[DFT-PBEsol] Cd2SSe (P-4m2), uniaxially strained by +1% along [001]: hole effective mass (harmonic mean over directions) = 0.195 m₀, strain energy per atom = 0.188 meV atom⁻¹, σ (uniaxial, tension positive) = 0.277 GPa
[MS2] 3C-SiC (F-43m), -1.2% uniaxial strain along [110]: hole effective mass (harmonic mean over directions) = 0.508 m₀, strain energy per atom = 2.354 meV atom⁻¹, σ (uniaxial, tension positive) = -6.021 GPa; vs observed: unstrained SiC (3C, F-43m): hole mass = 0.45 m_e
[DFT-PBEsol] α-GeTe (R3m), -1% (0001) biaxial strain (remark: doubtful: the gap is so narrow that the bands may be inverted): hole effective mass (harmonic mean over directions) = 0.120 m₀; vs observed: GeTe (R3m): hole mass = 0.3 m_e (2e+20 carriers per cm³, density-of-states)
[DFT-PBEsol] MgZnO2 (P-6m2), -3% biaxial strain in the (0001) plane, other dimensions held: hole effective mass (harmonic mean over directions) = 0.984 m₀, strain energy per atom = 25.45 meV atom⁻¹, average in-plane stress (tensile positive) = -12.25 GPa
[DFT-PBEsol] ScAlN2 (P3m1) (remark: doubtful): hole effective mass (harmonic mean over directions) = 7.816 m₀
[optB88-vdW] NaNbS2 (P63/mmc), uniaxially strained by -1.5% along [0001]: hole effective mass (harmonic mean over directions) = 0.628 m₀
[DFT-PBE] Ba2AlTaO6 (Fm-3m) (remark: doubtful): hole effective mass (harmonic mean over directions) = 1.211 m₀
[DFT-PBEsol] GaAs, uniaxially strained by +1.5% along [001]: hole effective mass (harmonic mean over directions) = 0.050 m₀, strain energy per atom = 1.225 meV atom⁻¹, σ (uniaxial, tension positive) = 1.189 GPa; vs observed: unstrained GaAs (zincblende, F-43m): hole mass = 0.48 m_e (298 K)
[rSCAN] RbKTe (F-43m) (remark: doubtful): hole effective mass (harmonic mean over directions) = 2.561 m₀
[DFT-r2SCAN] rock salt SrS (Fm-3m), +1.5% (001) biaxial strain: hole effective mass (harmonic mean over directions) = 0.571 m₀, strain energy per atom = 4.544 meV atom⁻¹, average in-plane stress (tensile positive) = 1.793 GPa
[DFT-PBE] ZnTe: hole effective mass (harmonic mean over directions) = 0.182 m₀; vs observed: hole mass = 0.6 m_e (zincblende)
[DFT-PBE] Ga2YN3 (P3m1): hole effective mass (harmonic mean over directions) = 1.054 m₀